First-principles data

HSE06 ΔSCF on r2SCAN geometries gives the N(O)-Zr(Sc) complex in cubic Sc₂O₃ in Ia3̄ (charge -2, on the Sc site with 6 O at 2.08 to 2.16 Å, atom: N with 3 Sc at 2.07 to 2.10 Å and 1 Zr at 2.10 Å, part of the defect) (remark: such values missed their lab check) a ΔE_B(N 1s) relative to N_O (q = -1) of 0.07 eV. RPBE on r2SCAN+rVV10 geometries predicts that a zero-bias MIM junction of FE ZrO₂(001) (Pca2_1) with Cr(110) on both sides (film thickness 8 cation planes, BCC Cr electrodes strained to the film, sharp interfaces, single domain, cubic fluorite reference for P) (remark: not checked against measurements) has an electric field in the film perpendicular to the interfaces (positive in the polarisation direction) of -0.8 MV/cm. r²SCAN predicts that ZnSe (F-43m) with Br on 6.25% of the Se sites (1.4×10²¹ cm⁻³) (periodic array of neutral dopants, at the undoped r2SCAN lattice, no spin-orbit coupling) (remark: the same calculation in HSE06 missed its lab check) has a calculated doped-minus-undoped band gap difference using the host-like band edges of -0.001 eV. TASK predicts that interstitial H near the interface of orthorhombic Hf0.5Zr0.5O2(100) on amorphous Al2O3 (0.2 Å into the orthorhombic Hf0.5Zr0.5O2 from interface 2, bonded to 1 O at charge +1, bonded to 1 Al at charge -1) (remark: one site in one model; its depth differs with its charge; the same calculation in HSE06 missed its lab check) has a (+1/-1) charge transition level above the VBM of orthorhombic Hf₀.₅Zr₀.₅O₂ of 3.11 eV. optB88-vdW//rev-vdW-DF2 predicts that CH₂C(CH)CH₂_ads → CH₂C(C)CH₂_ads + H_ads on aluminum-terminated NiAl(100) (remark: the same calculation in rev-vdW-DF2 missed its lab check; an H atom lies under the surface at this top, so a lower path may exist; a much lower path may exist) has a reaction barrier measured from the adsorbed reactant of 1.80 eV. rev-vdW-DF2//r2SCAN+rVV10 predicts that the etch step (*O)2SiF2 + HF(g) + H2O(g) → (*O)SiF3 + *OH + H2O(g) (HF breaking the Si-O back bond, with H2O as the proton's relay; once the site has reacted with 1 HF) on amorphous SiO₂ with a free OH density of 1.4 nm⁻² (reacting Si: initial d(Si-F) = 1.58, 1.58 Å, d(Si-O) = 1.59, 1.60 Å, 1.60 Å bond broken, 1.45 nm² supercell) (remark: not checked against measurements; a better way to the gas may need less; one patch of a glass that a learned potential made; one site of one small amorphous model; the surface is metastable, as it has a lower form) has an energy required to desorb the volatile reaction product of 1.06 eV. rev-vdW-DF2//r2SCAN+rVV10 gives the reaction In (adatom) + As (top layer) → In (top layer) + As (adatom) (incorporation of an adatom) on clean Si(001)-2×1, with its top layer of As (2.36 nm² cell) (remark: not checked against measurements) a ΔE_inc (negative if favourable) of 0.72 eV. r2SCAN molecular dynamics predicts that the recoil ejection of Cl from the surface of initially bare cubic TaN(100), then modified (added Cl: 1.3 per nm²) (kick along the outward normal to the Cl atom, which has 1 Cl-Ta bond to the surface and is outermost, 0.77 nm² cell at 0 K, one trajectory after a recoil of 4.672 eV) (remark: the fragment may still share charge with the slab where its flight was stopped) has a vertical rise Δz of Cl at 10.37 fs of 0.51 angstrom, a vertical rise Δz of Cl at 22.63 fs of 1.04 angstrom, a vertical rise Δz of Cl at 36.84 fs of 1.57 angstrom, a vertical rise Δz of Cl at 50.3 fs of 2.02 angstrom and a vertical rise Δz of Cl at 67.14 fs of 2.53 angstrom.